Simulation summary

compound; space group; functional; bulk modulus B [GPa]
Na3UF8; I4/mmm, #139; r²SCAN; 50